Compound & Symmetry & Method & Result \\
\hline
AlAuSr$_{2}$ & R3m & PET-OMat-S (machine-learned potential) & C44 6.64 GPa; VRH Poisson's ratio 0.301; longitudinal acoustic velocity (polycrystalline average) 2.588 km/s; S-wave velocity of the polycrystalline material 1.381 km/s; θ$_{D}$ from elastic constants 139.4 K \\
GeN$_{2}$Nb$_{4}$Si & P-6m2 & r2SCAN meta-GGA & ρ$_{calc}$ 7.462 g/cm³; mean nearest-neighbour distance 2.310 Å; lattice parameter a 3.259 Å; length of lattice vector c 12.11 Å; mean bond length between the Nb site and its 3 nearest neighbours 2.191 Å \\